Simulation summary

r2SCAN gives the Mössbauer signal from 189Os nuclei in O₆OsRbU (Imma) a Mössbauer quadrupole coupling of osmium of -13.49 mm/s, an EFG tensor eigenvalue V_zz for Os of -18.9 ×10²¹ V/m² and an EFG asymmetry (Os) of 0.12.
r2SCAN with HSE06 band edges predicts that Na on K's site in KNaNdTaO5 (P4/nmm) (in the growth that favours it most) has a formation energy in the +1 charge state with the Fermi level at the valence band maximum of -0.42 eV.